According to DFT-r2SCAN, DyPt2Si2 [P4/nmm] has a Re(ε) at 633 nm of -2.4 and an ε2 at 633 nm of 11.

At the DFT-r2SCAN level, BLa2Li2Rh4 [#139] shows a Re(ε) at 633 nm of 6.3 and an ε2 at 633 nm of 20.

At the DFT-r2SCAN level, CaNiSn2 [#11] shows a Re(ε) at 633 nm of 0.94 and an ε2 at 633 nm of 13.

According to DFT-r2SCAN, Al20ScV2 [#227] has a Re(ε) at 633 nm of -8.1 and an ε2 at 633 nm of 29.

At the r²SCAN+rVV10 level, Ba3Cu2Sb4 [C2/m] shows a Re(ε) at 633 nm of 9.9 and an ε2 at 633 nm of 7.9.

According to DFT-r2SCAN, As4Cu2Sr3 [#12] has a Re(ε) at 633 nm of 8.0 and an ε2 at 633 nm of 13.

According to DFT-r2SCAN, Ac2Al4Au3Sn [#115] has a Re(ε) at 633 nm of 0.32 and an ε2 at 633 nm of 18.

At the r²SCAN+rVV10 level, As4La5S [#71] shows a Re(ε) at 633 nm of 9.1 and an ε2 at 633 nm of 7.4.

At the DFT-r2SCAN level, AgPd9Ti2 [#123] shows a Re(ε) at 633 nm of -7.1 and an ε2 at 633 nm of 37.

At the DFT-r2SCAN level, Hg6InNa [#65] shows a Re(ε) at 633 nm of -5.0 and an ε2 at 633 nm of 21.

According to DFT-r2SCAN, Al4Ti3Zn2 [#12] has a Re(ε) at 633 nm of 4.3 and an ε2 at 633 nm of 14.

According to DFT-r2SCAN, B4Mo2NbTa [#38] has a Re(ε) at 633 nm of 0.21 and an ε2 at 633 nm of 18.

According to DFT-r2SCAN, NdMg12 [I4/mmm] has a Re(ε) at 633 nm of -26 and an ε2 at 633 nm of 24.

According to r²SCAN+rVV10, BiCsN [#12] has a Re(ε) at 633 nm of 3.2 and an ε2 at 633 nm of 7.0.

According to DFT-r2SCAN, CaCuSi3Sr [#69] has a Re(ε) at 633 nm of 12 and an ε2 at 633 nm of 14.

At the DFT-r2SCAN level, Rb2Mo9S11 [R-3c] shows a Re(ε) at 633 nm of 11 and an ε2 at 633 nm of 6.4.

According to r²SCAN+rVV10, EuGdSe2 [#166] has a Re(ε) at 633 nm of -1.1 and an ε2 at 633 nm of 3.9.

At the DFT-r2SCAN level, Cu2AsSe4 [P-42m] shows a Re(ε) at 633 nm of 4.2 and an ε2 at 633 nm of 5.9.

According to r²SCAN+rVV10, BiCaCu [#194] has a Re(ε) at 633 nm of 18 and an ε2 at 633 nm of 29.

According to DFT-r2SCAN, Ca3RhIn2 [C2/c] has a Re(ε) at 633 nm of -2.4 and an ε2 at 633 nm of 16.

According to DFT-r2SCAN, AgAu2Sn8 [#12] has a Re(ε) at 633 nm of -27 and an ε2 at 633 nm of 29.

According to DFT-r2SCAN, InPd2 [#62] has a Re(ε) at 633 nm of -9.5 and an ε2 at 633 nm of 14.

At the DFT-r2SCAN level, BaInMg4 [#63] shows a Re(ε) at 633 nm of -5.2 and an ε2 at 633 nm of 22.

According to DFT-r2SCAN, P2Rh9Sn3Y3 [#189] has a Re(ε) at 633 nm of 1.4 and an ε2 at 633 nm of 19.